First-principles data

Task: estimate the the study of doping limits (r2SCAN, against HSE06's band edges) result for CuZnPS4 (I-4).
Answer: p-type doping limit above the VBM 0.23 eV and n-type doping limit (E_CBM − E_F) 1.93 eV

Q: What does r2SCAN give for orthorhombic lithium aluminum carbide (LiAlC) (Pnma, orthorhombic)?
A: The formation energy per atom is -0.23 eV per atom.

Q: What does r2SCAN give for hexagonal AlBe2CN (P6_3cm, hexagonal)?
A: The net magnetization is 0.00 μB per atom.

Q: What does r2SCAN give for the (021) surface of Tm3BO6 (Cmc21) (remark: may be polar)?
A: The surface energy is 1.62 J/m2.

Task: estimate the r2SCAN+rVV10 result for the (11-26) surface of rhombohedral silver fluoride (Ag3F4) (R-3m, rhombohedral).
Answer: work function φ 6.41 eV

Task: estimate the r2SCAN result for rhombohedral CrCsGeSeS3 (R-3, rhombohedral).
Answer: maximum local magnetic moment 2.70 Bohr magnetons, magnetization 0.00 T and min(E_non-FM) − E_FM -7 meV per magnetic atom

Task: estimate the r2SCAN result for monoclinic IrRu2TaTiGeSi (Cc, monoclinic).
Answer: formation energy per atom -0.70 eV per atom

Q: What does r2SCAN+rVV10 give for AlNbMoO6 (Cmmm)?
A: The bulk modulus B_0 is 254 GPa.

Q: What does r2SCAN give for Ag2CuTaTe4 (P-42m)?
A: The cell volume per atom is 30.9 Å³ per atom.

Task: estimate the r2SCAN+rVV10 result for orthorhombic PdK2Cs2Te2Cl2 (Cmmm, orthorhombic).
Answer: cell volume per atom 32.9 Å³ per atom

Q: What does r2SCAN give for the (100) surface of Fe7Co8Al (Pm-3m)?
A: The surface energy is 2.89 J/m2.

Task: estimate the r2SCAN result for cubic iron cobalt antimonide (FeCoSb) (F-43m, cubic).
Answer: maximum local magnetic moment 3.12 Bohr magnetons, magnetization 0.97 T, modulus of the electron spin polarization P(E_F) 100 % and min(E_non-FM) − E_FM 127 meV per magnetic atom

Q: What does r2SCAN give for orthorhombic intermetallic SrMg2Ir (Cmcm, orthorhombic)?
A: The minimum swap energy ΔE_swap over pairs of unlike atoms is 1.37 eV.

Q: What does r2SCAN give for rhombohedral scandium hafnium nitride (ScHfN) (R3m, rhombohedral)?
A: The ρ is 8.62 g/cm3, the energy relative to the most stable decomposition products is 39 meV atom⁻¹, the cohesive energy per atom is 6.49 eV per atom and the DOS at the Fermi level is 0.35 per eV per atom.

Q: What does r2SCAN give for hexagonal PbHf12CaGe4C6 (P-6, hexagonal) (remark: the magnetic order is undecided)?
A: The net magnetization is 0.05 μB per atom.

Task: estimate the r2SCAN result for the (0001) surface of hexagonal titanium tungsten oxide (Ti6WO3) (P6_3/mmc, hexagonal).
Answer: work function φ 4.52 eV

Task: estimate the r2SCAN+U result for triclinic palladium vanadium oxide (PdV2O6) (P-1, triclinic).
Answer: cell volume per atom 11.4 Å³ per atom

Q: What does HSE06 give for cubic protactinium scandium carbide (Pa2Sc6C7) (Fm-3m, cubic)?
A: The calculated band gap is 0.00 eV.

Q: What does r2SCAN give for the (201) surface of orthorhombic scandium iron boride (ScFeB2) (Pnma, orthorhombic)?
A: The work function φ is 3.92 eV.

Q: What does HSE06 give for orthorhombic beryllium gallium vanadium oxide (BeGaVO4) (Pnma, orthorhombic)?
A: The calculated band gap is 2.75 eV.

Q: What does r2SCAN give for a neutral V_Ag center in tetragonal silver mercury indium sulfide (AgHg2InS4) (I-42m, tetragonal) (Ag-rich)?
A: The formation energy is 1.07 eV.

Task: estimate the PBEsol result for cubic intermetallic Ir2HfIn(331) surface (Fm-3m, cubic).
Answer: work function φ 4.03 eV

Q: What does PBEsol give for the (112) surface of TaNiP (Pnma) (no spin)?
A: The surface energy is 1.95 J/m2.

Q: What does r2SCAN give for orthorhombic CeCa2LiSeS3 (Pnma, orthorhombic) (remark: the magnetic order is undecided)?
A: The net magnetization is 0.00 μB per atom.